HSE06 on r2SCAN+rVV10 geometries gives B-substituted Al0.75Sc0.25N in the rocksalt structure (B cation-site fraction 4.17%) (zero external stress, random alloy modelled by one Al34Sc12B2N48 SQS) (remark: this method missed its lab check) a theoretical band gap (counting any defect levels) of 3.08 eV. r2SCAN+rVV10 gives rocksalt Al0.67Sc0.33N with O on 6.25% of the anion sites and compensating vacancies on 2.08% of the cation sites (zero external stress, random alloy modelled by one Al31Sc16N45O3 SQS) (remark: the same calculation in HSE06 missed its lab check) a theoretical band gap (counting any defect levels) of 1.74 eV. HSE06 on r2SCAN+rVV10 geometries predicts that a bilayer of α-In2Se3-type Ga2Se3 (fourfold side up) on α-In2Se3-type Ga2Se3 (fourfold side down) in AbBcA CaBbC stacking (sites lettered from the bottom, anions in capitals) (remark: not checked against measurements) has a theoretical band gap of 1.71 eV. HSE06 on r2SCAN+rVV10 geometries predicts that a rutile cell of 8 TiO2 formula units with 2 Ti replaced with Al and 1 O atom removed (most energetically favorable configuration examined, (110) film with -2% biaxial misfit strain, symmetry Cm) (remark: not checked against measurements) has a theoretical band gap of 3.83 eV. LDA predicts that monoclinic (P21/c) ZrO2 with Y on 12.5% of the cation sites and compensating vacancies on 3.12% of the O sites (stress-free, one quasi-random Zr28Y4O62 cell) (remark: not checked against measurements) has a theoretical band gap (counting any defect levels) of 3.48 eV. PBEsol predicts that tetragonal (P42/nmc) ZrO2 with Ca on 3.12% of the cation sites, compensating vacancies on 1.56% of the O sites and uncompensated vacancies on 3.12% of the O sites (stress-free, one quasi-random Zr31CaO61 cell) (remark: not checked against measurements) has a theoretical band gap (counting any defect levels) of 0.85 eV. r2SCAN gives monoclinic ZrO2 (P21/c) (coherent with the (011) plane of the polar phase at +1% biaxial strain, in its own most stable orientation) (remark: not checked against measurements) a theoretical band gap of 4.31 eV. HSE06 on r2SCAN+rVV10 geometries predicts that tetragonal ZrO2:Si (P42/nmc, Si at 6.25% of cations) (-3% biaxial strain relative to the polar phase's (111) plane, lowest-energy orientation for this phase, one Zr30Si2O64 SQS cell) (remark: not checked against measurements; the tetragonal cell is distorted, and is tetragonal only on average) has a theoretical band gap (counting any defect levels) of 5.68 eV. r2SCAN+rVV10 gives the tetragonal (P42/nmc) phase of Hf0.5Zr0.5O2 doped with Al on 6.25% of cation sites, with 1.56% of the O sites vacant for charge compensation (zero external stress, random alloy modelled by one Hf15Zr15Al2O63 SQS) (remark: not checked against measurements) a theoretical band gap (counting any defect levels) of 4.60 eV. LDA gives orthorhombic Pca2_1 HfO2 with Gd and Si on 12.5% and 6.25% of the cation sites and compensating V_O on 3.12% of the O sites (zero external stress, random alloy modelled by one Hf26Gd4Si2O62 SQS) (remark: not checked against measurements; the polar phase is strongly distorted; 4f levels left out) a theoretical band gap (counting any defect levels) of 3.92 eV. HSE06 on r2SCAN+rVV10 geometries predicts that Ce-doped polar orthorhombic Hf0.5Zr0.5O2 (Pca2₁) with Ce on 6.25% of cation sites (+2% biaxial strain relative to the polar phase's (001) plane, lowest-energy orientation for this phase, one Hf15Zr15Ce2O64 SQS cell) (remark: not checked against measurements) has a theoretical band gap (counting any defect levels) of 3.92 eV. HSE06 on r2SCAN+rVV10 geometries predicts that a superlattice of alternating (111) layers of perovskite SrTiO3 and CaTiO3 (1 cation planes alternating with 3, P21 cell under zero external stress) (remark: not checked against measurements) has a theoretical band gap of 3.91 eV. LDA gives Mg and Ta co-doped wurtzite AlN (16.7% and 8.33% of cation sites, respectively) (film orientation (0001), +2% biaxial strain, Al36Mg8Ta4N48 simulation cell, one quasi-random structure) (remark: the same calculation in HSE06 missed its lab check) a theoretical band gap (counting any defect levels) of 2.11 eV. r2SCAN+rVV10 predicts that Pca2_1 ZrO2:Sn with 6.25% Sn on the cation sublattice and 1.56% uncompensated O vacancies on the O sublattice (zero external stress, random alloy modelled by one Zr30Sn2O63 SQS) (remark: not checked against measurements) has a theoretical band gap (counting any defect levels) of 2.77 eV. HSE06 on r2SCAN+rVV10 geometries gives polar orthorhombic (Pca21) HfO2 with Gd on 6.25% of the cation sites and compensating vacancies on 1.56% of the O sites (zero external stress, random alloy modelled by one Hf30Gd2O63 SQS) (remark: not checked against measurements; 4f levels left out) a theoretical band gap (counting any defect levels) of 4.91 eV. HSE06 predicts that polar orthorhombic (Pca21) Hf0.5Zr0.5O2 with Tb on 12.5% of the cation sites and compensating vacancies on 3.12% of the O sites (stress-free, one quasi-random Hf14Zr14Tb4O62 cell) (remark: not checked against measurements; 4f levels left out) has a theoretical band gap (counting any defect levels) of 5.33 eV.